Simulation summary

Ti2CN (space group I41/amd), Al migration by the interstitial mechanism, an ordered alloy / PBEsol on r²SCAN geometries (remark: not checked against measurements) / migration barrier Em (∥ [100]): 1.30 eV / Em (3D): 2.12 eV / dissolution energy of Al at the rate-limiting saddle point (reference: bulk aluminum): 8.83 eV